DFT results

crystal & case & theory & remark & result \\
\hline
Si₂₈B₆P₄O₇₅ glass (a borophosphosilicate with Si, B and P in the atomic proportions 14:3:2) & reaction P-O + H2 → P-H + H-O of one molecule with one P-O bond, for one 1.58 Å P–O bond chosen for a low-energy transition state, attacked P bonded to 4 O, leaving O bonded to 1 P and 1 Si with a bond angle of 122° & PBE0-D3(BJ) on r2SCAN+rVV10 geometries & the glass is a bond-switching model & calculated zone-centre energy gap of the cell prior to the molecule's arrival 7.63 eV; calculated zone-centre energy gap of the cell before the neighbouring molecule reacts 7.70 eV; calculated cell bandgap at the Γ point after the reaction 7.90 eV \\
a-SiO₂ (normal density, bond-switching model) & reaction Si-O + HF → Si-F + H-O of one molecule with one Si-O bond, one bond selected for low E_product, r = 1.64 Å, θ(Si–O–Si) = 143°, nearest neighbors of attacked Si: 4 O, of leaving O: 2 Si & PBE0-D3(BJ) on r2SCAN+rVV10 geometries & the glass is a bond-switching model & calculated zone-centre energy gap of the cell prior to the molecule's arrival 8.31 eV; calculated zone-centre energy gap of the cell before the neighbouring molecule reacts 8.31 eV; calculated zone-centre energy gap of the cell at the reaction's saddle point 8.24 eV; calculated cell bandgap at the Γ point after the reaction 8.29 eV \\
amorphous ZrSiO4 & reaction Si-O + H2O → Si-OH + H-O of one molecule with one Si-O bond, at one 1.62 Å bond picked for a low product, with the attacked Si bonded to 4 O, and the leaving O to 1 Si and 2 Zr at angles of 90° and 171° to the bond & r2SCAN+rVV10 & a learned potential made the glass & calculated zone-centre energy gap of the cell prior to the molecule's arrival 4.34 eV; calculated zone-centre energy gap of the cell before the neighbouring molecule reacts 4.35 eV \\
PSG with a cation fraction P/(P + Si) of 1/9 (model Si₃₂P₄O₇₄) & reaction P-O + NH3 → P-NH2 + H-O of one molecule with one P-O bond, one bond selected for low E_TS, r = 1.58 Å, CN(attacked P) = 4 O, CN(leaving O) = 2 P, θ(P–O–P) = 132° & PBE0-D3(BJ) on r2SCAN+rVV10 geometries & the glass is a bond-switching model & calculated zone-centre energy gap of the cell prior to the molecule's arrival 7.79 eV; calculated zone-centre energy gap of the cell before the neighbouring molecule reacts 7.25 eV; calculated zone-centre energy gap of the cell at the reaction's saddle point 6.63 eV; calculated cell bandgap at the Γ point after the reaction 7.29 eV \\
amorphous organosilicate dielectric (SiCOH) containing one -CH3 group per silicon atom (simulated as Si₂₂C₂₂O₃₃H₆₆) & reaction Si-O + HF → Si-F + H-O of one molecule with one Si-O bond, a single typical 1.62 Å bond between the attacked Si (bound to 3 O, 1 C) and the leaving O (bound to 2 Si, bond angle 150°) & PBE0-D3(BJ) on r2SCAN+rVV10 geometries & the glass is a bond-switching model & calculated zone-centre energy gap of the cell prior to the molecule's arrival 7.60 eV; calculated zone-centre energy gap of the cell before the neighbouring molecule reacts 7.67 eV; calculated zone-centre energy gap of the cell at the reaction's saddle point 7.66 eV; calculated cell bandgap at the Γ point after the reaction 7.55 eV \\
a-SiCN:H with 21 at.% H (modeled as Si₄₆N₃₂C₂₆H₂₈) & reaction Si-C + NH3 → Si-NH2 + H-C of one molecule with one Si-C bond, local geometry of one 1.96 Å bond selected for an energetically low transition state: target Si linked to 1 H and 3 C, outgoing C to 4 Si with back bonds at 87°, 99° and 117° to the reacting bond & r2SCAN+rVV10 & the glass is a bond-switching model; this glass's gap and easiest reactions may be those of defects; the highest of 2 saddles & calculated zone-centre energy gap of the cell at the reaction's saddle point 2.53 eV \\
a-Si:H supercell of composition H₁₂Si₁₀₈ (hydrogen atomic fraction 10%) & reaction Si-Si + HF → Si-F + H-Si of one molecule with one Si-Si bond, single site chosen for low TS energy: bond length 2.45 Å, attacked Si bound to 4 Si, leaving Si bound to 4 Si at 102°, 114° and 118° to the reacting bond & PBE0-D3(BJ) on r2SCAN+rVV10 geometries & a learned potential made the glass; the highest of 4 saddles; a higher saddle may lie on the way & calculated zone-centre energy gap of the cell at the reaction's saddle point 2.17 eV \\
Ta₃N₅ glass & reaction Ta-N + H2O → Ta-OH + H-N of one molecule with one Ta-N bond, attack on Ta bonded to 4 N, cleaving one typical 1.91 Å bond to N that links 3 Ta, at 109° and 133° to that bond & PBE0-D3(BJ) on r2SCAN+rVV10 geometries & a learned potential made the glass & calculated zone-centre energy gap of the cell prior to the molecule's arrival 3.05 eV \\
p-OSG (SiCOH) with 2 CH3 per 3 Si (cell composition Si₂₇C₁₈O₄₅H₅₄) & reaction Si-O + HCl → Si-Cl + H-O of one molecule with one Si-O bond, scission of one 1.64 Å bond chosen for its low-lying transition state, with 3 O and 1 C around the attacked silicon and 2 Si subtending 133° at the leaving oxygen & r2SCAN+rVV10 & the glass is a bond-switching model; a higher saddle may lie on the way & calculated zone-centre energy gap of the cell at the reaction's saddle point 5.65 eV \\
Si₂N₂O glass & reaction Si-O + HF → Si-F + H-O of one molecule with one Si-O bond, scission of one 1.63 Å bond chosen for its low-lying transition state, with 3 O and 1 N around the attacked silicon and 2 Si subtending 122° at the leaving oxygen & PBE0-D3(BJ) on r2SCAN+rVV10 geometries & a learned potential made the glass; the attacked bond doesn't fully break & calculated zone-centre energy gap of the cell at the reaction's saddle point 5.90 eV; calculated cell bandgap at the Γ point after the reaction 5.88 eV \\
amorphous Si4O5N2 & reaction Si-N + H2O → Si-OH + H-N of one molecule with one Si-N bond, at one 1.76 Å bond picked as typical, with the attacked Si bonded to 3 O and 1 N, and the leaving N to 3 Si at angles of 111° and 119° to the bond & PBE0-D3(BJ) on r2SCAN+rVV10 geometries & a learned potential made the glass; the highest of 2 saddles & calculated zone-centre energy gap of the cell at the reaction's saddle point 5.74 eV \\
HfAl₂O₅ glass & reaction Hf-O + HF → Hf-F + H-O of one molecule with one Hf-O bond, at one 2.07 Å bond picked for a low product, with the attacked Hf bonded to 7 O, and the leaving O to 2 Al and 1 Hf at angles of 103° and 104° to the bond & r2SCAN+rVV10 & a learned potential made the glass & calculated zone-centre energy gap of the cell prior to the molecule's arrival 4.63 eV \\
amorphous Si₃₆F₈O₆₈ representing fluorosilicate glass (SiOF) with 7 at.% F & reaction Si-F + H2O → Si-OH + HF of one molecule with one Si-F bond, for one representative 1.58 Å bond, attacked Si with Si–F 1.58 Å and Si–O 1.60, 1.61 and 1.61 Å, leaving F bonded to 1 Si & r2SCAN+rVV10 & the glass is a bond-switching model & calculated zone-centre energy gap of the cell prior to the molecule's arrival 6.45 eV; calculated zone-centre energy gap of the cell before the neighbouring molecule reacts 6.07 eV; calculated zone-centre energy gap of the cell at the reaction's saddle point 6.32 eV; calculated cell bandgap at the Γ point after the reaction 6.40 eV \\
Ta₂O₅ glass & reaction Ta-O + H2 → Ta-H + H-O of one molecule with one Ta-O bond, scission of a representative 2.02 Å bond, with 6 O around the attacked tantalum and 2 Ta subtending 167° at the leaving oxygen & PBE0-D3(BJ) on r2SCAN+rVV10 geometries & a learned potential made the glass & calculated zone-centre energy gap of the cell prior to the molecule's arrival 5.48 eV; calculated zone-centre energy gap of the cell before the neighbouring molecule reacts 5.47 eV \\
amorphous SnO2 & reaction Sn-O + HF → Sn-F + H-O of one molecule with one Sn-O bond, at one 2.05 Å bond picked as typical, with the attacked Sn bonded to 6 O, and the leaving O to 3 Sn at angles of 102° and 130° to the bond & r2SCAN+rVV10 & a learned potential made the glass & calculated zone-centre energy gap of the cell prior to the molecule's arrival 1.26 eV \\
amorphous SiO₂ containing one OH for every six silicon atoms (simulated as Si₃₆O₇₅H₆) & reaction Si-O + H2 → Si-H + H-O of one molecule with one Si-O bond, scission of a representative 1.61 Å bond, with 4 O around the attacked silicon and 2 Si subtending 134° at the leaving oxygen & PBE0-D3(BJ) on r2SCAN+rVV10 geometries & the glass is a bond-switching model & calculated zone-centre energy gap of the cell prior to the molecule's arrival 8.18 eV; calculated zone-centre energy gap of the cell before the neighbouring molecule reacts 8.14 eV; calculated zone-centre energy gap of the cell at the reaction's saddle point 7.23 eV; calculated cell bandgap at the Γ point after the reaction 7.99 eV \\
Zn₂SiO₄ glass & reaction Zn-O + H2O → Zn-OH + H-O of one molecule with one Zn-O bond, for cleavage of one typical Zn–O bond of length 2.07 Å, Zn center bound to 5 O, departing O bound to 1 Si and 3 Zn, angles at O of 96°, 117° and 121° to the bond & PBE0-D3(BJ) on r2SCAN+rVV10 geometries & a learned potential made the glass & calculated zone-centre energy gap of the cell prior to the molecule's arrival 4.84 eV; calculated zone-centre energy gap of the cell before the neighbouring molecule reacts 4.94 eV; calculated cell bandgap at the Γ point after the reaction 4.88 eV \\
amorphous SiBCN (hydrogen content 8 at.%, cell composition Si₂₈B₂₄N₅₄C₈H₁₀) & reaction Si-N + NH3 → Si-NH2 + H-N of one molecule with one Si-N bond, one site selected for a low-lying transition state and product, d(Si–N) = 1.84 Å, ∠Si–N–Si = 108° and 129° involving this bond, attacked Si with 4 N neighbors, leaving N with 3 Si & PBE0-D3(BJ) on r2SCAN+rVV10 geometries & the glass is a bond-switching model; this glass's gap and easiest reactions may be those of defects & calculated zone-centre energy gap of the cell prior to the molecule's arrival 4.30 eV; calculated zone-centre energy gap of the cell before the neighbouring molecule reacts 4.39 eV; calculated zone-centre energy gap of the cell at the reaction's saddle point 4.32 eV; calculated cell bandgap at the Γ point after the reaction 4.41 eV \\
amorphous HfSiO4 & reaction Hf-O + H2O → Hf-OH + H-O of one molecule with one Hf-O bond, at one 2.24 Å bond picked as typical, with the attacked Hf bonded to 6 O, and the leaving O to 1 Si and 2 Hf at angles of 104° and 127° to the bond & PBE0-D3(BJ) on r2SCAN+rVV10 geometries & a learned potential made the glass; the attacked bond doesn't fully break & calculated zone-centre energy gap of the cell at the reaction's saddle point 6.75 eV; calculated cell bandgap at the Γ point after the reaction 6.81 eV \\
Y₂Si₂O₇ glass & reaction Y-O + HF → Y-F + H-O of one molecule with one Y-O bond, attack at the Y of one YO7 unit, on a typical 2.19 Å bond whose leaving O is linked to 1 Si and 2 Y at 97° and 123° to it & r2SCAN+rVV10 & a learned potential made the glass; the molecule falls apart with no barrier; the attacked bond doesn't fully break & calculated cell bandgap at the Γ point after the reaction 4.71 eV \\
La₂Si₂O₇ glass & reaction La-O + H2O → La-OH + H-O of one molecule with one La-O bond, single 2.16 Å bond picked for low TS energy, attacked La 6-fold coordinated by O, leaving O 3-fold coordinated by La with its other bonds at 127° and 138° to this one & PBE0-D3(BJ) on r2SCAN+rVV10 geometries & a learned potential made the glass; the attacked bond doesn't fully break; a higher saddle may lie on the way & calculated zone-centre energy gap of the cell at the reaction's saddle point 6.91 eV \\
Si₃N₄ glass & reaction Si-N + HCl → Si-Cl + H-N of one molecule with one Si-N bond, scission of a representative 1.65 Å bond, with 4 N around the attacked silicon and 2 Si subtending 129° at the leaving nitrogen & PBE0-D3(BJ) on r2SCAN+rVV10 geometries & a learned potential made the glass & calculated zone-centre energy gap of the cell prior to the molecule's arrival 5.17 eV \\
SrTiO₃ glass & reaction Ti-O + H2O → Ti-OH + H-O of one molecule with one Ti-O bond, at one 1.8 Å bond chosen for a low-energy saddle point, where the Ti under attack has 5 O neighbours and the leaving O has 1 Ti and 3 Sr, its other bonds lying at 100°, 100° and 106° to this one & PBE0-D3(BJ) on r2SCAN+rVV10 geometries & a learned potential made the glass; the attacked bond doesn't fully break; a higher saddle may lie on the way & calculated zone-centre energy gap of the cell at the reaction's saddle point 5.44 eV \\
amorphous silicon nitride with 20 at.% incorporated H (SiN:H, simulated as Si₄₄N₆₂H₂₆) & reaction Si-H + CH3OH → Si-OCH3 + H2 of one molecule with one Si-H bond, for a single site chosen for its low-energy transition state, bond length 1.48 Å, the Si under attack bound to 1 H and 3 N and the departing H to 1 Si & r2SCAN+rVV10 & the glass is a bond-switching model & calculated zone-centre energy gap of the cell prior to the molecule's arrival 3.54 eV; calculated zone-centre energy gap of the cell before the neighbouring molecule reacts 3.54 eV; calculated zone-centre energy gap of the cell at the reaction's saddle point 3.55 eV; calculated cell bandgap at the Γ point after the reaction 3.52 eV \\